Simulation summary

hexagonal GaAs [#194] was studied in PBE, where its density equals 6.058 g/cm³, its mean distance to the nearest neighbour equals 2.708 Å, its lattice constant a equals 3.762 Å, its lattice constant c equals 6.470 Å and its shortest distance from Ga to another atom equals 2.708 Å. As measured, GaAs (cubic, F-43m) has a density of 5307 kg/m³ (single crystal).
hexagonal YSi2 was studied in LDA, where its lowest optical phonon at the zone centre (negative if imaginary) equals 124.6 cm⁻¹.
Within PW91, ScTaPb2 [Amm2] (remark: doubtful: it includes the strain energy of another functional's geometry) is found to have a formation energy of 0.20 eV per atom.
Within PET-MAD-S 1.6+D3(BJ) (machine-learned potential), tetragonal LiCuBr2 [#115] (-1.5% biaxial strain parallel to (001)) is found to have an energy relative to the unstrained cell of 0.588 meV/atom and a mean in-plane stress, positive in tension of -0.300 GPa.